Simulation summary

Within PET-OMAD-S (machine-learned potential), Cu5Au4Zn3 (P321) is found to have a formation energy of -0.1 eV/atom.
Within MACE-MPA-0 (machine-learned potential), ScInO3 (C2/m) is found to have a bulk modulus of 133 GPa.
the (100) In2BP2As surface (I-4m2) (5.7 Å thick film) was studied in DFT-r2SCAN (remark: doubtful: it includes the strain energy of another functional's geometry), where its surface energy equals 0.6 J/m2.
Within PET-OMat-S (machine-learned potential), PtPdSi2 (Pmc21) is found to have a formation energy of -0.6 eV/atom.
Mercury at the indium position (Hg_In) (site 2 of 2) in ordered In0.5Ga0.25Al0.25Sb (P3m1) (substituted fraction x = 1/8) was studied in PET-MAD-S 1.6 (machine-learned potential), where its substitution energy equals 0.8 eV.
Within DFT-PBE, Mn substituting for Ti in Ta3TiC4 (Pm-3m) (1 in 4) is found to have a lattice constant a of 4.442 Å, a mean distance from the doped site to its 6 nearest neighbours of 2.192 Å and a change in volume per atom of -0.387 %.
Cs2SiAsP (Ima2) was studied in PBE+D3(BJ), where its electron effective mass equals 0.54 m_e.
Within DFT-PBE, the neutral tungsten vacancy (V_W) (site 1 of 2) in ordered W0.75Mo0.25Si2 (Pmmm) (24-atom supercell, referenced to the pure elements) is found to have a formation energy of 3.2 eV.
the (010) ordered CdS0.5Se0.25Te0.25 surface (Cm) (4.3 Å thick film) was studied in PET-OMat-S+D3(BJ) (machine-learned potential), where its surface energy equals 0.4 J/m2.
Arsenic at the germanium position (As_Ge) in ordered Si0.875Ge0.125 (Cm) (substituted fraction x = 1/4) was studied in DFT-PBEsol, where its lattice constant a equals 14.31 Å, its lattice constant b equals 3.858 Å, its lattice constant c equals 6.688 Å, its mean distance from the doped site to its 4 nearest neighbours equals 2.427 Å and its change in volume per atom equals -0.162 %.
the (11-20) InBP2 surface (R3m) (7.3 Å thick film) was studied in DFT-PBEsol, where its surface energy equals 0.2 J/m2.
Within DFT-PBEsol, Ta2VC3 (Immm) is found to have an elastic Debye temperature of 648.6 K.
Within DFT-PBEsol, CuNiZn2 (P4/mmm) is found to have a density of states within about 0.4 eV of the Fermi level of 0.417 states/eV per atom and an energy of mixing from CuZn and NiZn in the P4/mmm structure of 5.961 meV/atom.
the (0001) alpha-elemental bismuth surface (3.9 Å thick film) was studied in DFT-PBE, where its electron affinity equals 3.8 eV.
A two-dimensional (2D) nanosheet of LiTa2S4 (P-3m1) (1 ML) was studied in PBE+D3(BJ), where its density of states within about 0.2 eV of the Fermi level equals 0.362 states/eV per atom.
Nitrogen on a lattice site (N_C) in a sheet of carbon (C) (substituted fraction x = 1/32) was studied in PBE+D3(BJ) (remark: doubtful: the moment doesn't fit the electron count, so bands are partly filled on this k-mesh), where its net spin moment of the cell equals 0.556 μB and its largest spin moment on one atom equals 0.076 μB.